First-principles data

monoclinic O6RuY2Zn [P21/c]
functional: r2SCAN
maximum local magnetic moment: 1.10 μB
μ_0M_s: 0.00 T
min(E_non-FM) − E_FM: -22 meV per magnetic atom

orthorhombic BaCuO2 [Cmcm]
functional: r²SCAN+U
remark: the magnetic order is undecided
maximum local magnetic moment: 0.62 μB
μ_0M_s: 0.00 T
min(E_non-FM) − E_FM: 0.0 meV per magnetic atom

Mo8O21 [R-3m]
functional: r²SCAN+U
maximum local magnetic moment: 1.33 μB
μ_0M_s: 0.00 T
min(E_non-FM) − E_FM: -69 meV per magnetic atom

orthorhombic F8Fe2Mn [Cmmm]
functional: HSE06
maximum local magnetic moment: 4.10 μB
μ_0M_s: 0.00 T
min(E_non-FM) − E_FM: -96 meV per magnetic atom

monoclinic BaIrO6Ra2 [C2/m]
functional: r2SCAN
maximum local magnetic moment: 1.19 μB
μ_0M_s: 0.00 T
min(E_non-FM) − E_FM: -37 meV per magnetic atom

orthorhombic FeGe2Mn [Cmmm]
functional: r2SCAN
maximum local magnetic moment: 2.47 μB
μ_0M_s: 0.00 T
abs((N_↑ − N_↓)/(N_↑ + N_↓)) at E_F: 5 %
min(E_non-FM) − E_FM: -28 meV per magnetic atom

cubic Fe6La12Sn [Im-3]
functional: r2SCAN
maximum local magnetic moment: 2.34 μB
μ_0M_s: 0.00 T
abs((N_↑ − N_↓)/(N_↑ + N_↓)) at E_F: 0.00 %
min(E_non-FM) − E_FM: -22 meV per magnetic atom

tetragonal CrIrNi2 [P42/mmc]
functional: r2SCAN
maximum local magnetic moment: 2.57 μB
μ_0M_s: 0.34 T
abs((N_↑ − N_↓)/(N_↑ + N_↓)) at E_F: 71 %
min(E_non-FM) − E_FM: 20 meV per magnetic atom

tetragonal Co5Pd3 [P4/nmm]
functional: r2SCAN
remark: the magnetic order is undecided
maximum local magnetic moment: 2.28 μB
μ_0M_s: 1.24 T
abs((N_↑ − N_↓)/(N_↑ + N_↓)) at E_F: 70 %
min(E_non-FM) − E_FM: 3 meV per magnetic atom

triclinic Nb2O7Ru [P1]
functional: r²SCAN+rVV10
maximum local magnetic moment: 1.06 μB
μ_0M_s: 0.00 T
min(E_non-FM) − E_FM: -24 meV per magnetic atom

monoclinic CrMnO3 [Cc]
functional: r²SCAN+U
remark: the magnetic order is undecided
maximum local magnetic moment: 3.32 μB
μ_0M_s: 0.23 T
min(E_non-FM) − E_FM: -16.7 meV per magnetic atom

monoclinic Bi2OTa2 [P21]
functional: r²SCAN+rVV10
remark: the magnetic order is undecided
maximum local magnetic moment: 0.14 μB
μ_0M_s: 0.00 T
abs((N_↑ − N_↓)/(N_↑ + N_↓)) at E_F: 3 %
min(E_non-FM) − E_FM: 0.0 meV per magnetic atom

orthorhombic Ga2Mn3Si4 [Cmcm]
functional: r2SCAN
maximum local magnetic moment: 1.54 μB
μ_0M_s: 0.00 T
abs((N_↑ − N_↓)/(N_↑ + N_↓)) at E_F: 0.00 %
min(E_non-FM) − E_FM: -69.6 meV per magnetic atom

triclinic C3Ca4 [P-1]
functional: r2SCAN
remark: the magnetic order is undecided
maximum local magnetic moment: 0.03 μB
μ_0M_s: 0.04 T
abs((N_↑ − N_↓)/(N_↑ + N_↓)) at E_F: 6 %

cubic Sb5Sn3Ti [P-43n]
functional: r²SCAN+rVV10
maximum local magnetic moment: 0.99 μB
μ_0M_s: 0.00 T
abs((N_↑ − N_↓)/(N_↑ + N_↓)) at E_F: 0.00 %
min(E_non-FM) − E_FM: -27 meV per magnetic atom

monoclinic O6OsSb2 [C2/c]
functional: r2SCAN
maximum local magnetic moment: 1.02 μB
μ_0M_s: 0.00 T

tetragonal O6RuTi2 [P42/mnm]
functional: r²SCAN+U
maximum local magnetic moment: 1.11 μB
μ_0M_s: 0.00 T
min(E_non-FM) − E_FM: -13 meV per magnetic atom

cubic MnTiW2 [F-43m]
functional: r2SCAN
maximum local magnetic moment: 2.59 μB
μ_0M_s: 0.00 T
abs((N_↑ − N_↓)/(N_↑ + N_↓)) at E_F: 0.00 %
min(E_non-FM) − E_FM: -37 meV per magnetic atom

orthorhombic OV [Pmmn]
functional: HSE06
maximum local magnetic moment: 2.16 μB
μ_0M_s: 0.00 T
min(E_non-FM) − E_FM: -358 meV per magnetic atom

monoclinic Mn3Sc2Si [C2]
functional: r2SCAN
maximum local magnetic moment: 3.38 μB
μ_0M_s: 0.00 T
abs((N_↑ − N_↓)/(N_↑ + N_↓)) at E_F: 0.00 %
min(E_non-FM) − E_FM: -79 meV per magnetic atom

Fe2O(AsO4) [Pnma]
functional: r²SCAN+U
maximum local magnetic moment: 3.82 μB
μ_0M_s: 0.00 T
min(E_non-FM) − E_FM: -82 meV per magnetic atom

orthorhombic Ca2RhSi [Pmc21]
functional: r2SCAN
remark: the magnetic order is undecided
maximum local magnetic moment: 0.09 μB
μ_0M_s: 0.01 T
abs((N_↑ − N_↓)/(N_↑ + N_↓)) at E_F: 1 %

Ca2NiAg [Pnma]
functional: r2SCAN
remark: the magnetic order is undecided
maximum local magnetic moment: 0.20 μB
μ_0M_s: 0.03 T
abs((N_↑ − N_↓)/(N_↑ + N_↓)) at E_F: 15 %
min(E_non-FM) − E_FM: 1 meV per magnetic atom

cubic HfInPt [F-43m]
functional: r2SCAN
remark: the magnetic order is undecided
maximum local magnetic moment: 0.14 μB
μ_0M_s: 0.08 T
abs((N_↑ − N_↓)/(N_↑ + N_↓)) at E_F: 26 %